Calculated properties

NbAl3 in I4/mmm, Ga on Nb's site
functional: RPBE on r2SCAN geometries
remark: not checked against measurements
defect formation energy of dissolved Ga, chemical potentials fixed by bulk Ga and bulk Nb: 3.23 eV

protolysis reaction AlH(CH3)2(g) + CH3CH(CH3)OH(g) → Al(CH3CH(CH3)O)(CH3)2(g) + H2(g)
functional: transition-state theory with Eckart tunneling on PBE0-D3(BJ)//ωB97X-D3(BJ)
remark: the same calculation in ωB97M-V missed its lab check on rates; overstated, as the saddle lies below the reactants
log10 of the high-pressure-limit rate constant (cm³ molecule⁻¹ s⁻¹) at 100 °C: -9.8
log10 of the high-pressure-limit rate constant (cm³ molecule⁻¹ s⁻¹) at 200 °C: -10.9
log10 of the high-pressure-limit rate constant (cm³ molecule⁻¹ s⁻¹) at 300 °C: -11.6
log10 of the high-pressure-limit rate constant (cm³ molecule⁻¹ s⁻¹) at 400 °C: -12.1

Pd2Si in P-62m, No. 189, chlorine trapped by the palladium vacancy, of the inequivalent Pd sites the lowest, Cl surrounded by 6 Pd and 5 Si, displaced host Si
functional: RPBE on rescaled r2SCAN geometries
remark: not checked against measurements
E_b of interstitial Cl to the vacancy (no ZPE, E_b > 0 for attraction): 1.24 eV
vacancy trap binding energy for the chlorine interstitial (attraction positive, r2SCAN ZPVE included): 1.24 eV

interstitial H near the interface of Al2O3 on cation-terminated In0.5Ga0.5As(001), 0.1 Å into the amorphous Al2O3 from interface 1, the upper cation-terminated (001) face of In0.5Ga0.5As against Al2O3, bonded to 1 O at charge +1, bonded to 1 O at charge -1
functional: HISS
remark: one site in one model; one charge is only metastable; the H stays a proton, with its electrons on the stack's own atoms; the same calculation in HSE06 missed its lab check
ε(0/-1) − E_VBM, In0.5Ga0.5As: 1.04 eV

clean (110) surface of tantalum, C atom (bonded to 3 H and C; one of 2 alike) of intact adsorbed iPrOH, surface coverage 0.81 nm⁻²
functional: r2SCAN on r2SCAN+rVV10 geometries
remark: at best metastable, as a reacted form is lower
C Bader charge (ground state): -0.01 e
Bader charge of C with the core hole (hole charge included): -1.16 e
increase in the adsorbate's Bader electron population with the core hole (an overestimate of the charge transfer): 0.37

hydroxylated bixbyite In2O3(111), with 3.4 bridging OH per nm², surface In atom (bonded to 5 O, and to O of the adsorbate; 1.3 Å below the adsorbate-free surface's top heavy atom) beside reacted acetylacetone (enol) (split into C5H7O2 (on In) and H (on O)), coverage 0.56 per nm²
functional: r2SCAN on r2SCAN+rVV10 geometries
remark: other products may be lower
In Bader charge (ground state): 1.94 e
Bader charge of In with the core hole (hole charge included): 2.38 e

otherwise clean (10-10)-oriented InN surface, reaction GaCl3(g) + NH2* → NH(GaCl2)* + HCl(g) (exchange with a surface group; the two bonds swap partners) at a surface In atom, neighbouring N site occupied by H, cell area 1.61 nm²
functional: r2SCAN+rVV10
remark: not checked against measurements; the surface rearranged as it relaxed
reactant adsorption energy (negative if bound): -3.57 eV
reaction energy with both reactants and products at infinite separation: 0.41 eV

Si(100)-(2×1), with one F on each dimer atom, C atom (in CO2; bonded to 2 O, and to Si of the surface) of reacted CO2 (inserted into a surface Si-Si bond), coverage 0.85 per nm²
functional: HSE06 ΔSCF on r2SCAN+rVV10 geometries
remark: other products may be lower; less sure, as electrons probably drifted into a level that the hole pulls down
C 1s BE (vs. E_vac of the adsorbate-free surface, one-point calibration to experiment): 293.97 eV